{"compound": "TaMoFe4", "space_group": "#164", "method": "r2SCAN", "magnetization M [Bohr magnetons per atom]": 1.59}
{"compound": "NpHI2", "space_group": "#8", "method": "HSE06", "computed Eg (direct) [eV]": 2.98}
{"compound": "CaMg2Cu", "space_group": "#129", "method": "r2SCAN", "Im ε_inter at ħω = 3 eV": 3.5, "Im ε_inter at ħω = 5 eV": 2.4}
{"compound": "Er2(SO4)3", "space_group": "Pbcn", "method": "r2SCAN", "electron effective mass for density of states calculations [m₀]": 0.66, "NC (300 K) [cm^-3]": 1.4e+19, "energy separation to the next conduction band [eV]": 0.20, "effective mass of holes [m₀]": 11, "hole DOS mass mdh [m₀]": 7.6, "VB effective density of states at 300 K [cm^-3]": 5.2e+20}
{"compound": "LaGe3N5", "space_group": "#19", "method": "r2SCAN", "per-atom electron population of the occupied La(5d) states": 1.2, "occupied La 5d band centre relative to the VBM [eV]": -2.03, "per-atom electron population of the occupied La(4f) states": 0.2, "occupied La 4f band centre relative to the VBM [eV]": -1.38, "per-atom electron population of the occupied Ge(4s) states": 0.8, "occupied Ge 4s band centre relative to the VBM [eV]": -9.74}
{"compound": "LaCrAl4", "space_group": "#51", "method": "r2SCAN", "per-atom electron population of the occupied La(5d) states": 2.4, "occupied La 5d band centre relative to EF [eV]": -2.31, "per-atom electron population of the occupied La(4f) states": 0.2, "occupied La 4f band centre relative to EF [eV]": -1.39, "per-atom electron population of the occupied Cr(3d) states": 5.3, "occupied Cr 3d band centre relative to EF [eV]": -2.06}
{"compound": "Fe2Pd8Au", "space_group": "#71", "method": "r2SCAN", "magnetization M [Bohr magnetons per atom]": 0.83}
{"compound": "Cs2VI2Br4", "space_group": "#139", "method": "r2SCAN+U+rVV10", "opposite-spin valence band edge below the VBM [eV]": 0.00, "opposite-spin CBM relative to the overall CBM [eV]": 1.01}
{"compound": "Pd5AuSi", "space_group": "#123", "method": "r2SCAN", "interband ε2 averaged over 800–2500 nm": 29}
{"compound": "Li3ErY2Te6", "space_group": "#12", "method": "HSE06", "remark": "4f levels left out", "computed E_gap [eV]": 1.59}
{"compound": "Pd6Cu5Te", "space_group": "#71", "method": "r2SCAN", "ε′(633 nm)": -7.8, "ε″(633 nm)": 19}
{"compound": "SrB2Se4", "space_group": "#148", "method": "r2SCAN+rVV10 shifted to the HSE06 gap", "refractive index perpendicular to the c axis at 589 nm": 2.60, "c-axis refractive index at 589 nm": 2.05}
{"compound": "Rh5Ir4", "space_group": "#139", "method": "r2SCAN", "PDOS(EF) of rhodium 4d orbitals per eV per atom of Rh": 0.88, "PDOS(EF) of iridium 5d orbitals per eV per atom of Ir": 0.92}
{"compound": "Cs2CaCdBr6", "space_group": "#164", "method": "r2SCAN+rVV10", "atomic volume [Å³/atom]": 34.7}
{"compound": "Ag2Cd3(P2O7)2", "space_group": "#2", "method": "r2SCAN shifted to the HSE06 gap", "zero-frequency electronic refractive index": 1.75, "ε_inf": 3.07, "index of refraction n for 589 nm light": 1.77, "birefringence Δn at long wavelengths": 0.020, "Δn at 589 nm": 0.022, "Abbe number": 55}
{"compound": "La6Al3S14", "space_group": "#143", "method": "r2SCAN", "single-crystal elastic constant C11 [GPa]": 105, "single-crystal elastic constant C12 [GPa]": 44.1, "single-crystal elastic constant C13 [GPa]": 47.3, "single-crystal elastic constant C33 [GPa]": 74.4, "single-crystal elastic constant C44 [GPa]": 30.5, "single-crystal elastic constant C14 [GPa]": 1.6}
{"compound": "Cu5Zn4", "space_group": "I4/mmm", "method": "r2SCAN", "Im ε_inter at ħω = 3 eV": 11, "Im ε_inter at ħω = 5 eV": 5.4}
{"compound": "Rh2Ga", "space_group": "#139", "method": "r2SCAN", "maximum ρλ over the transport axes [×10⁻¹⁶ Ω m²]": 10.6}
{"compound": "InSnSe3", "space_group": "P-31m", "method": "r2SCAN+rVV10", "dE_g/dP [meV/GPa]": -82.7, "computed bandgap volume deformation potential αV [eV]": 2.03, "computed rate of change of the minimum vertical gap with the natural logarithm of volume [eV]": -0.09, "modulus of hydrostatic compression [GPa]": 24.5}
{"compound": "LaIrPdGe2", "space_group": "#119", "method": "r2SCAN", "density of states at the Fermi energy including spin-orbit interaction [per eV per atom]": 0.84}
{"compound": "Sr4PdZn", "space_group": "#15", "method": "r2SCAN", "on-site magnetic moment m_Zn [Bohr magnetons]": 0.15}
{"compound": "LaGaPoO6", "space_group": "#163", "method": "r2SCAN", "per-atom electron population of the occupied La(5d) states": 1.0, "occupied La 5d band centre relative to the VBM [eV]": -2.21, "per-atom electron population of the occupied La(4f) states": 0.2, "occupied La 4f band centre relative to the VBM [eV]": -1.16, "per-atom electron population of the occupied Ga(4s) states": 0.5, "occupied Ga 4s band centre relative to the VBM [eV]": -4.92}
{"compound": "Y2CoRhC", "space_group": "#123", "method": "HSE06", "computed E_gap [eV]": 0.00}
{"compound": "Sc2MgPd4Ga", "space_group": "#166", "method": "r2SCAN", "remark": "metallic, and in good metals electrons carry most of the heat", "Pugh ratio (K/G)": 3.64, "speed of longitudinal sound waves [km/s]": 4.70, "shear wave velocity [km/s]": 2.11, "Debye velocity [km/s]": 2.38, "Debye characteristic temperature [K]": 279, "amorphous limit of the lattice thermal conductivity [W/m-K]": 0.77}